DFT results

With r2SCAN molecular dynamics, we obtain for the O PKA in SiO2 (α-quartz lattice, CN = 2 (Si), N_atoms = 180, T = 0 K, angle of recoil to [11-20] ≈ 3°, to an outward bond vector = 22°, impact parameter b = 0.3 Å for O at 4.9 Å along the recoil direction, E_PKA = 39.1 eV, single run) a number of vacant O sites left of 0.00, a number of vacant Si sites left of 0.00, a number of atoms left out of place (interstitial, shifted or on another element's site) of 3, a number of atoms that took a like atom's site of 0.00 and a final distance of the struck atom from its site of 3.6 Å.